First-principles data

According to r²SCAN, KCd<sub>4</sub>As<sub>3</sub> [R-3m] has a density of states within about 0.4 eV of the Fermi energy of 0.061 states/eV per atom. At the r²SCAN level, an Al substitutional on Sn (Al<sub>Sn</sub>) in La<sub>2</sub>SnGe<sub>2</sub> [P4/mbm] (1 in 6) shows a density of states within about 0.4 eV of the Fermi energy of 0.433 states/eV per atom. According to GGA-PBEsol, Ga6P5As [C2] (remark: doubtful) has an effective mass of electrons of 0.38 mₑ. At the MACE-MPA-0 (machine-learned potential) level, the (010) surface of K<sub>2</sub>Ag<sub>2</sub>GeSe<sub>4</sub> [Fddd] (10.2 Å film) shows an E<sub>surf</sub> of 0.2 J/m².